Calculated properties

With rev-vdW-DF2, we obtain for W2MoS3Se3 (Cm) a formation enthalpy of -0.80 eV/atom.
With optB88-vdW, we obtain for HfTaW2O8 (P-1) a formation enthalpy of -2.70 eV/atom.
Calculations on CdAs2 (I4122) with r2SCAN yield a formation enthalpy of -0.15 eV/atom. In the lab, it shows a formation enthalpy of -17.6 kJ/mol, or -0.0608 eV/atom (298.15 K).
With PBEsol, we obtain for Na8IrPtO8 (P4/m) (remark: doubtful: a missing or small moment may come from starting with too little spin, or none) a formation enthalpy of -1.23 eV/atom.
With revPBE, we obtain for Ca6SnPbO2 (Fm-3m) (remark: doubtful: it includes the strain energy of another functional's geometry) a formation enthalpy of -1.49 eV/atom.
With MACE-MPA-0 (machine-learned potential), we obtain for wurtzite CdTe (P63mc) a formation enthalpy of -0.49 eV/atom. Measurements on CdTe (F-43m) find a formation enthalpy of -102.6 kJ/mol (298 K).
Calculations on ordered Ta0.5Nb0.5N (P-6) with PBE yield a formation enthalpy of -1.18 eV/atom.
With rev-vdW-DF2, we obtain for ordered W0.5Mo0.5Te2 (Cm) (remark: doubtful: it includes the strain energy of another functional's geometry) a formation enthalpy of -0.05 eV/atom.
With PET-OMat-S (machine-learned potential), we obtain for InGaBP3 (P3m1) a formation enthalpy of -0.03 eV/atom.
Calculations on alpha-Si3N4 (P31c) with LDA yield a formation enthalpy of -1.46 eV/atom. As measured, Si3N4 (P31c) has a formation enthalpy of -850.9 kJ/mol (α).
Calculations on BaMoS4 (I41/a) with PET-OMat-S (machine-learned potential) yield a formation enthalpy of -1.01 eV/atom.
With PBE+D3(BJ), we obtain for As2SSe2 (Cm) a formation enthalpy of -0.15 eV/atom.
With PBE, we obtain for SnSi4C3Ge2 (Cm) a formation enthalpy of 0.24 eV/atom.
With PBE+D3(BJ), we obtain for VSn4S10 (C2/m) a formation enthalpy of -0.57 eV/atom.
Calculations on TaNbC (P3m1) with r2SCAN yield a formation enthalpy of -0.68 eV/atom.
With MACE-MPA-0+D3(BJ) (machine-learned potential), we obtain for GeSSe (P3m1) a formation enthalpy of -0.26 eV/atom.